When the reaction WF6 → WF5* + F* at a full inhibitor layer of acetylacetone (enol) (bound by Hacac → C5H7O2* + ½ H2; 3.4 per nm²), less one molecule per cell, on clean TiN(100) (1.78 nm² cell, gas at 10 Pa) is calculated with transition-state theory on optB88-vdW//r2SCAN+rVV10 (remark: not checked against measurements; from a constrained structure, not a true saddle; its electronic state is in doubt; the adsorbed precursor is ionized, so this holds only at about one per cell; the rate leaves out the wait in a deeper state, so may be far too fast; the top may be a constrained point on the way into the layer; with estimated vibrations), the log10 of the net rate per site in s⁻¹, ignoring competing reactions (250 °C) is 4.1, the log10 of the net rate per site in s⁻¹, ignoring competing reactions (400 °C) is 4.1 and the log10 of the net rate per site in s⁻¹, ignoring competing reactions (550 °C) is 3.9.